Simulation summary

[r2SCAN+U] nickel niobium oxide Ni4Nb2O9 (No. 15): current spin polarization along the optimal direction = 0.0 %, maximum altermagnetic spin splitting = 0.00 eV, average altermagnetic spin splitting = 0.000 eV, altermagnetic (AM) stabilisation energy ΔE = min(E_non-AM) − min(E_AM) = -0.8 meV per magnetic atom
[DFT (r2SCAN)] 2H-BaMnO3 (No. 194): current spin polarization along the optimal direction = 0.0 %, maximum altermagnetic spin splitting = 0.00 eV, average altermagnetic spin splitting = 0.000 eV, altermagnetic (AM) stabilisation energy ΔE = min(E_non-AM) − min(E_AM) = -1.6 meV per magnetic atom
[DFT (r2SCAN)] aluminum ruthenium oxide AlRuO4 (No. 14): current spin polarization along the optimal direction = 0.0 %, maximum altermagnetic spin splitting = 0.00 eV, average altermagnetic spin splitting = 0.000 eV, altermagnetic (AM) stabilisation energy ΔE = min(E_non-AM) − min(E_AM) = -7.2 meV per magnetic atom
[r2SCAN+U] BNNi2O6 (No. 155): current spin polarization along the optimal direction = 0.0 %, maximum altermagnetic spin splitting = 0.00 eV, average altermagnetic spin splitting = 0.000 eV, altermagnetic (AM) stabilisation energy ΔE = min(E_non-AM) − min(E_AM) = -1.8 meV per magnetic atom
[DFT (r2SCAN)] NaO5OsSi (No. 15): current spin polarization along the optimal direction = 0.0 %, maximum altermagnetic spin splitting = 0.00 eV, average altermagnetic spin splitting = 0.000 eV, altermagnetic (AM) stabilisation energy ΔE = min(E_non-AM) − min(E_AM) = -23.4 meV per magnetic atom
[r2SCAN+U] brunogeierite (Fe2GeO4): current spin polarization along the optimal direction = 0.0 %, maximum altermagnetic spin splitting = 0.00 eV, average altermagnetic spin splitting = 0.000 eV, altermagnetic (AM) stabilisation energy ΔE = min(E_non-AM) − min(E_AM) = -5.5 meV per magnetic atom
[r2SCAN+U] CoO (P42/mnm): current spin polarization along the optimal direction = 0.0 %, maximum altermagnetic spin splitting = 0.00 eV, average altermagnetic spin splitting = 0.000 eV, altermagnetic (AM) stabilisation energy ΔE = min(E_non-AM) − min(E_AM) = -16.1 meV per magnetic atom
[r2SCAN+U] FeINiO6 (No. 102): current spin polarization along the optimal direction = 0.0 %, maximum altermagnetic spin splitting = 0.00 eV, average altermagnetic spin splitting = 0.000 eV, altermagnetic (AM) stabilisation energy ΔE = min(E_non-AM) − min(E_AM) = -10.0 meV per magnetic atom
[r2SCAN+U] CrH2MnO4 (No. 9): current spin polarization along the optimal direction = 0.0 %, maximum altermagnetic spin splitting = 0.00 eV, average altermagnetic spin splitting = 0.000 eV, altermagnetic (AM) stabilisation energy ΔE = min(E_non-AM) − min(E_AM) = -20.9 meV per magnetic atom
[DFT (r2SCAN)] FeCrO2(OH)2 (Fdd2): current spin polarization along the optimal direction = 0.0 %, maximum altermagnetic spin splitting = 0.00 eV, average altermagnetic spin splitting = 0.000 eV, altermagnetic (AM) stabilisation energy ΔE = min(E_non-AM) − min(E_AM) = -2.5 meV per magnetic atom
[DFT (r2SCAN)] popovite (As2Cu5O10): current spin polarization along the optimal direction = 0.0 %, maximum altermagnetic spin splitting = 0.00 eV, average altermagnetic spin splitting = 0.000 eV
[r2SCAN+U] iron palladium fluoride FePdF6 (No. 2): current spin polarization along the optimal direction = 0.0 %, maximum altermagnetic spin splitting = 0.00 eV, average altermagnetic spin splitting = 0.000 eV
[r2SCAN+U] manganese fluoride MnF2 (No. 41): current spin polarization along the optimal direction = 0.0 %, maximum altermagnetic spin splitting = 0.00 eV, average altermagnetic spin splitting = 0.000 eV, altermagnetic (AM) stabilisation energy ΔE = min(E_non-AM) − min(E_AM) = -2.8 meV per magnetic atom
[r2SCAN+U+rVV10] cobalt chromium bromide Co2CrBr6 (No. 7): current spin polarization along the optimal direction = 0.0 %, maximum altermagnetic spin splitting = 0.00 eV, average altermagnetic spin splitting = 0.000 eV, altermagnetic (AM) stabilisation energy ΔE = min(E_non-AM) − min(E_AM) = -7.6 meV per magnetic atom
[r2SCAN+U] nickel fluoride NiF3 (No. 15): current spin polarization along the optimal direction = 0.0 %, maximum altermagnetic spin splitting = 0.00 eV, average altermagnetic spin splitting = 0.000 eV, altermagnetic (AM) stabilisation energy ΔE = min(E_non-AM) − min(E_AM) = -433.4 meV per magnetic atom
[r2SCAN+U] iron oxide FeO (No. 15): current spin polarization along the optimal direction = 0.0 %, maximum altermagnetic spin splitting = 0.00 eV, average altermagnetic spin splitting = 0.000 eV, altermagnetic (AM) stabilisation energy ΔE = min(E_non-AM) − min(E_AM) = -18.7 meV per magnetic atom
[DFT (r2SCAN)] mercury iron sulfide HgFe2S4 (No. 111): current spin polarization along the optimal direction = 0.0 %, maximum altermagnetic spin splitting = 0.00 eV, average altermagnetic spin splitting = 0.000 eV, altermagnetic (AM) stabilisation energy ΔE = min(E_non-AM) − min(E_AM) = -11.4 meV per magnetic atom
[DFT (r2SCAN)] copper manganese vanadium oxide CuMnVO4 (No. 63): current spin polarization along the optimal direction = 0.0 %, maximum altermagnetic spin splitting = 0.00 eV, average altermagnetic spin splitting = 0.000 eV, altermagnetic (AM) stabilisation energy ΔE = min(E_non-AM) − min(E_AM) = -4.6 meV per magnetic atom
[r2SCAN+U] BaMoO3 (P21/m): current spin polarization along the optimal direction = 0.0 %, maximum altermagnetic spin splitting = 0.00 eV, average altermagnetic spin splitting = 0.000 eV, altermagnetic (AM) stabilisation energy ΔE = min(E_non-AM) − min(E_AM) = -23.1 meV per magnetic atom
[r2SCAN+rVV10] chromium molybdenum bromide CrMoBr6 (No. 84): current spin polarization along the optimal direction = 0.0 %, maximum altermagnetic spin splitting = 0.00 eV, average altermagnetic spin splitting = 0.000 eV, altermagnetic (AM) stabilisation energy ΔE = min(E_non-AM) − min(E_AM) = -0.1 meV per magnetic atom
[r2SCAN+U] manganese iron fluoride MnFe4F15 (No. 15): current spin polarization along the optimal direction = 0.0 %, maximum altermagnetic spin splitting = 0.00 eV, average altermagnetic spin splitting = 0.000 eV, altermagnetic (AM) stabilisation energy ΔE = min(E_non-AM) − min(E_AM) = -5.9 meV per magnetic atom
[r2SCAN+rVV10] cesium silver mercury chloride Cs2AgHgCl6 (No. 139): current spin polarization along the optimal direction = 0.0 %, maximum altermagnetic spin splitting = 0.00 eV, average altermagnetic spin splitting = 0.000 eV
[r2SCAN+U] FeF3 (Pm-3m): current spin polarization along the optimal direction = 0.0 %, maximum altermagnetic spin splitting = 0.00 eV, average altermagnetic spin splitting = 0.000 eV
[r2SCAN+U] Mg3FeO4 (C2/m): current spin polarization along the optimal direction = 0.0 %, maximum altermagnetic spin splitting = 0.00 eV, average altermagnetic spin splitting = 0.000 eV